Formula & Symmetry & Theory & Formation enthalpy [eV atom⁻¹] \\
\hline
AgAuCdSiSe4 & I-4 & optB88-vdW & -0.22 \\